Simulation summary

Q: What does r2SCAN+rVV10//rev-vdW-DF2 give for Rh(hfac)(CO)2 adsorbed on Rh(111) precovered with 2.5 I per nm² (1.57 nm² cell, hfac: hexafluoroacetylacetonate) (remark: the same calculation in rev-vdW-DF2 missed its lab check on clean surfaces; the slab's lower magnetic state isn't used)?
A: The adsorption energy ΔE_ads (exothermic negative) is -4.12 eV and the adsorption energy difference from the bare surface (positive if weaker) is 0.13 eV.

Task: estimate the RPBE//rev-vdW-DF2 result for N2* on cod-precovered Ru(0001) (1.3 cod/nm²) (1.59 nm² cell, cod: 1,5-cyclooctadiene) (remark: the same calculation in rev-vdW-DF2 missed its lab check on clean surfaces).
Answer: adsorption energy ΔE_ads (exothermic negative) -0.32 eV